Simulation summary

Compound  System  Method  Remark  IR intensity per cell with the field normal to the surface [km/mol]
a-SiO2 terminated by OH at an areal density of 4.1 nm⁻²  band of the bend of CH bonded to two C and Hf (mixed with the C-C stretch of CH bonded to two C and Hf; the 3rd highest in wavenumber of 6 such; 2 modes per cell) at the reacting site after the step O-H* + O-Hf(C5H5)(NMe2)2* → (O)2Hf(C5H5)(NMe2)* + HNMe2 (earlier: HfCp(NMe2)3 binds at O-H and loses NMe2 as HNMe2), cell covering 1.5 square nanometres  rev-vdW-DF2  not checked against measurements; one small patch, and a learned potential made the glass; the product may have lower forms  2.9